DFT (r2SCAN) run on kotoite-type Cd3B2O6 (remark: without LO-TO splitting) finished: highest-frequency Γ mode without LO–TO splitting = 1252 cm⁻¹